Simulation summary

Compound	Symmetry	Method	Calculated band gap [eV]
ordered WSe$_{0.5}$Te$_{1.5}$	P3m1, trigonal	PBE0	1.65